Q: What does DFT (PBEsol) give for the (110) surface of HfTiN2 (space group P4/mmm) (6.6 Å film)?
A: The E$_{surf}$ is 1.56 J/m².